First-principles data

crystal, case, theory, mean atomic volume [Å³ per atom]
mu-Nb6Co7, +1% uniaxial strain along [0001], DFT (PBEsol), 13.2